Simulation summary

Calculations on a surface Ir atom (bonded to 9 Ir, and to Cl of the adsorbate; 1.2 Å below the adsorbate-free surface's top heavy atom) beside reacted SiMe3Cl (split into C3H9Si (on O) and Cl (on Ir)) on p(2×2)-O/Ir(111) (0.25 ML, fcc hollow) (surface concentration Γ = 0.98 nm⁻²) with r²SCAN ΔSCF on r²SCAN+rVV10 geometries (remark: its lab check passed, but had no case like this; other products may be lower) yield an Ir 4f7/2 core-level binding energy (CLBE, Fermi-level reference, aligned to one measured peak) of 60.56 eV, a binding energy offset of the iridium 4f7/2 photoemission peak from the substrate's own peak of -0.25 eV, an Ir 4f7/2 initial-state shift vs. the substrate line of -0.29 eV and a final-state relaxation term in BE(Ir 4f7/2) − BE(substrate Ir 4f7/2) of 0.04 eV.